Computed values

[r²SCAN+U] LiNiTiO4 (C2/c): total magnetic moment per atom = 0.00 μ_B/atom
[DFT-r2SCAN] Cu2SiSe2S (Cmc21): max. principal κ_L (300 K, BTE, r2SCAN) = 4.71 W m⁻¹ K⁻¹
[DFT-HSE06] geikielite (MgTiO3): computed minimum direct band gap = 5.33 eV [lab value: band gap = 3.7 eV (geikielite)]
[DFT-r2SCAN] YCuOSe (P4/nmm): volume = 16.4 Å3/atom
[DFT-r2SCAN] Ba8Nb7O24 (P-3m1): plasma frequency along the a axis = 2.46 eV, Drude plasma frequency for E ∥ b = 2.46 eV, plasma frequency ω_p along c = 0.04 eV
[r²SCAN+rVV10] wurtz-stannite AgCd2GaS4: bulk modulus B_0 = 66 GPa
[DFT-HSE06] Li3OBr antiperovskite, temperature: 300: c-axis lattice thermal conductivity at 300 K from the Boltzmann transport equation with HSE06 = 5.17 W m⁻¹ K⁻¹
[Boltzmann equation in the hybrid HSE06] malayaite (CaSnSiO5): mode-averaged phonon linewidth normalized by frequency at 300 K with the HSE06 hybrid functional = 9.7 %